Simulation summary

According to r²SCAN+rVV10, Ca5P8 (C2/m) has a density of 2.57 g/cm³, an energy above competing phases of -42 meV/atom and a cohesive energy of 4.12 eV/atom.
At the r2SCAN level, Hf2NbAl (Fm-3m) shows a density of 10.23 g/cm³, an energy above competing phases of 107 meV/atom, a cohesive energy of 5.85 eV/atom and a states at Fermi level of 0.84 per eV per atom.
According to r2SCAN, CaIn$_{3}$ (Pm$\bar{3}$m) (treated as non-magnetic) has a density of 6.22 g/cm³, a cohesive energy of 2.74 eV/atom and a states at Fermi level of 0.405 per eV per atom.
At the r²SCAN+rVV10 level, LaPdGa$_{3}$ (I$\bar{4}$m2) shows a density of 7.77 g/cm³, an energy above competing phases of 47 meV/atom, a cohesive energy of 4.33 eV/atom and a states at Fermi level of 0.37 per eV per atom.